First-principles data

ordered In0.25Al0.625Ga0.125Te0.125Se0.375S0.5 [Cm] | TM | calculated E_gap: 0.19 eV
TiNb5W2Co4 [I4/mmm] | DFT-HSE06 | calculated E_gap: 0.00 eV
La3Rh2In3 [P-62m] | DFT-HSE06 | calculated E_gap: 0.00 eV
TiTaO4(010) slab [P2/c], film thickness 5.6 Å | DFT-HSE06 | calculated E_gap: 2.18 eV
AgCu7(100) slab [I4/mmm], film thickness 7.3 Å | DFT-PBEsol | calculated E_gap: 0.00 eV
Na2CdSiSe4 [I-42m] | HISS | calculated E_gap: 3.23 eV
ordered Cs0.5K0.5AsF4 [C2] | LMBJ | calculated E_gap: 6.44 eV
Sn3Se3S [P2_1/m], 2D sheet, 1-layer | DFT-HSE06 | calculated E_gap: 0.79 eV
LaBiO2Se [P2_1/m] | DFT-PBEsol | calculated E_gap: 2.24 eV
Ag2CdSnTe3Se [Cm] | M06-2X | calculated E_gap: 3.00 eV
ZrRhGe(010) slab [Pnma], film thickness 8.0 Å | DFT-r2SCAN | calculated E_gap: 0.00 eV
Au5Ag6Ga, film with its surfaces parallel to the (001) planes, t_film ≈ 12 Å, surface ∥ parent {110}_tet | HSEsol | calculated E_gap: 0.00 eV
NiCu5Al6 [Cmmm], (010) surface, 18.5 Å film | v2-sregTM | calculated E_gap: 0.00 eV
Ga2AlAsSe3(010) slab [Cm], film thickness 9.7 Å | DFT-HSE06 (remark: doubtful: the cell's symmetry or starting geometry may have kept it from a lower structure) | calculated E_gap: 1.93 eV
BeCd3Te4 [P-43m] | r²SCAN-L | calculated E_gap: 1.52 eV
CaNiIn4 [Cmcm] | HISS | calculated E_gap: 0.00 eV